1. SnF2 (P41212), (001) surface, 19.3 Å film: PBE0@PBE theoretical lowest direct bandgap 5.511 eV
2. Ag-Al compound AgAl4 (P-6m2), substitutional Ga on the Al site (site 3 of 5), site fraction 1/32: GGA-PBEsol substitution energy 0.06 eV
3. cadmium metagermanate (R-3c), (11-20) surface, 7.9 Å slab: GGA-PBEsol surface formation energy 0.91 J m-2
4. titanium indium carbide (Ti2InC) (P6_3/mmc), (11-20) surface, 6.2 Å slab: GGA-PBE DOS near E_F (about ±0.2 eV) 0.878 states/eV per atom
5. magnesium tin lead oxide (MgSn2PbO4) (I4mm): DFT-LDA (remark: doubtful) hole effective mass (harmonic mean over directions) 1.506 m0, ω_max(Γ) of the simulation cell 567.7 cm-1
6. ordered In0.75Ga0.25P (Cm): MACE-MPA-0 (machine-learned potential) heat of formation -0.26 eV per atom
7. Ni3Zn2Al (P4/mmm): MACE-MPA-0 (machine-learned potential) polycrystalline shear modulus in the Voigt-Reuss-Hill approximation 41.26 GPa, Hill-averaged Young's modulus 112.9 GPa, elastic modulus C11 200.4 GPa, elastic modulus C12 96.57 GPa, elastic modulus C13 140.4 GPa, elastic modulus C33 140.5 GPa
8. fluorite-type cobalt disilicide: DFT-LDA DOS near E_F (about ±0.2 eV) 0.353 states/eV per atom, mean Fermi speed 7.348 10⁵ m/s
9. eta-Sn4Au (Ccce), (001) surface, 9.8 Å slab: GGA-PBEsol vacuum work function 4.31 eV
10. chalcopyrite copper aluminium disulphide, (110) surface, 5.7 Å slab: GGA-PBE mean nearest-neighbour (NN) spacing 2.237 Å, distance between the top and bottom atomic planes of the slab 4.401 Å, shortest interatomic distance 2.184 Å
11. Cu3SbSe4 (I-42m), substitutional Ge on the Sb site, site fraction 1/4: PBE+D3(BJ) DOS near E_F (about ±0.4 eV) 0.417 states/eV per atom
12. platinum disulphide (P-3m1), isolated sheet, 3-layer-thick film: HSE EA 4.76 eV
13. indium aluminum gallium selenide (In2AlGaSe4), isolated sheet: r²SCAN valence band maximum below the vacuum level 5.58 eV
14. AgScP2S6 (P-31c), substitutional La on the Sc site, site fraction 1/4: PBE+D3(BJ) substitution energy -0.25 eV
15. BaCaSb4 (Pm), Bi substituting for Sb (site 4 of 4), 1 in 16: r²SCAN DOS near E_F (about ±0.4 eV) 0.226 states/eV per atom
16. monoclinic indium(II) selenide (C2/m), isolated sheet, 1 layer thick: PBE+D3(BJ) cleavage energy E_cl 0.46 J m-2
17. brookite titanium(IV) oxide (Pbca), (010) surface, 4.6 Å slab: DFT-LDA (remark: doubtful: it includes the strain energy of another functional's geometry) surface formation energy 1.01 J m-2; vs expt.: TiO2 (brookite, Pbca): mean surface energy 1 J/m² (calorimetry)
18. Ni-Cu compound NiCu2 (Immm), (100) surface, 3.7 Å slab: GGA-PBE (remark: doubtful: it includes the strain energy of another functional's geometry) surface formation energy 1.83 J m-2
19. Hg5STe4 (Imm2): PBE+D3 (remark: doubtful: it includes the strain energy of another functional's geometry) heat of formation -0.14 eV per atom
20. silicon(IV) oxide (Pna2_1), (010) surface, 10.6 Å slab: GGA-PBE EA 3.64 eV; vs expt.: SiO2 (amorphous): electron affinity 0.9 eV (298 K)
21. indium(II) telluride, isolated sheet: HSE theoretical maximum bandgap in the neighbourhood of the Fermi energy 2.411 eV, theoretical HOMO-LUMO energy gap ΔE_HL 2.411 eV
22. tungsten sulfide selenide (P-6m2), neutral W vacancy (next to 6 S), supercell size: 24 atoms, reference: pure elements: GGA-PBE (remark: doubtful: it includes the strain energy of another functional's geometry) ΔE_f 6.06 eV
23. SnGeSeTe (R3m): GGA-PBEsol (remark: without LO-TO splitting) highest Γ-point phonon frequency 165 cm-1
24. ordered NbAs0.5P0.5 (Pmm2): GGA-PBEsol theoretical energy gap 0.00 eV
25. ordered Cs0.5Rb0.5H (R-3m), (11-20) surface, 4.4 Å slab: HSE06@PBE theoretical energy gap 3.19 eV
26. lithium gallium diselenide, (11-20) surface slab, approximately 8 Å thick, indexed in the unit cell of the ordered structure: HSE theoretical energy gap 2.28 eV
27. barium tin titanium oxide (BaSnTi2O6) (I4mm): GGA-PBE V/N 14.6 A^3/atom
28. sodium iridium platinum oxide (Na8IrPtO8) (P4/m): SevenNet-0 (machine-learned potential) heat of formation -1.24 eV per atom
29. Pb4S2SeTe (R3m), (11-20) surface, 4.4 Å slab: GGA-PBE surface formation energy 0.16 J m-2
30. rutile vanadium(IV) oxide (P4_2/mnm), (100) surface, 4.5 Å slab: SevenNet-l3i5 (machine-learned potential) surface formation energy 0.86 J m-2
31. carbon (Fd-3m), (110) surface, 6.3 Å layer with hydrogen surface passivation: GGA-PBE EA 1.05 eV
32. w-BN (P63mc), (10-10) surface, 15.5 Å film: HSE06@PBE EA 1.99 eV; vs expt.: BN (cubic, F-43m): electron affinity -0.3 eV